Calculated properties

LAK on r2SCAN geometries run on amorphous phase of In-Ga-Zn-O with 1:3:2 cation stoichiometry, O atom (bonded to 2 Ga and 1 Zn; 3.27 Å from the defect) at an O vacancy holding one H (charge +1; as H on metal; the missing O was bonded to 2 Ga and 1 Zn; nearest metals Ga at 1.8 Å, Zn at 2.0 Å, Ga at 2.8 Å, Zn at 3.3 Å and Ga at 3.5 Å) (remark: such values missed their lab check; a learned potential made the glass; includes a lasting rearrangement of the glass) finished: quadrupole coupling C_Q of ¹⁷O = 5.52 MHz